Computed values

Er6Ni2Sn (Immm) | DFT-r2SCAN | ΔHf -0.45 eV/atom
strontium lead chloride Sr4PbCl10 (I4/m) | r²SCAN+rVV10 | ΔHf -2.62 eV/atom
As5Se8 (F-43m) | r²SCAN+rVV10 | ΔHf -0.04 eV/atom
intermetallic TaFeIrPt (Pmmm) | DFT-r2SCAN | ΔHf -0.54 eV/atom
Zr3GeC (Cmcm) | DFT-r2SCAN | ΔHf -0.91 eV/atom
lanthanum copper oxide La3CuO (Cmcm) | DFT-r2SCAN | ΔHf -1.25 eV/atom
strontium zinc silicide Sr2Zn3Si (Fmmm) | DFT-r2SCAN | ΔHf -0.35 eV/atom
U2Ir3Si5 (Ibam) | DFT-r2SCAN | ΔHf -0.86 eV/atom
CuPH2Se4 (P1) | DFT-r2SCAN | ΔHf -0.07 eV/atom
strontium palladium copper phosphide SrPdCuP2 (I-4m2) | DFT-r2SCAN | ΔHf -0.78 eV/atom
Zn4FeSe5 (R3m) | DFT-r2SCAN | ΔHf -0.73 eV/atom
Ca4H5Si3B5O20 (P1) | DFT-r2SCAN | ΔHf -2.65 eV/atom
Na8CmSi6O18 (R-3m) | DFT-r2SCAN | ΔHf -2.67 eV/atom
ZrGeF6 (Fm-3m) | DFT-r2SCAN | ΔHf -3.23 eV/atom
Rh2HfAl (Fm-3m) | DFT-r2SCAN | ΔHf -1.07 eV/atom
intermetallic YMn2Ga4 (I4/mmm) | DFT-r2SCAN | ΔHf -0.39 eV/atom
intermetallic Hf3NbZn2 (P4/mmm) | DFT-r2SCAN | ΔHf -0.13 eV/atom
thallium silver chromium oxide Tl3AgCr4O14 (C2/c) | DFT-r2SCAN | ΔHf -1.57 eV/atom
Co2Pd6Cu (P-6m2) | DFT-r2SCAN | ΔHf 0.03 eV/atom
calcium manganese oxide CaMn4O6 (P21) | r²SCAN+U | ΔHf -2.25 eV/atom
thallium nickel chromium chloride TlNiCrCl6 (P312) | r²SCAN+U+rVV10 | ΔHf -1.22 eV/atom
intermetallic NiPd8Pt2 (C2/m) | DFT-r2SCAN | ΔHf -0.02 eV/atom
C13H13AgN2O2S (P-1) | r²SCAN+rVV10 | ΔHf -0.11 eV/atom
titanium palladium aluminum antimonide Ti2Pd2AlSb (I-42d) | DFT-r2SCAN | ΔHf -0.66 eV/atom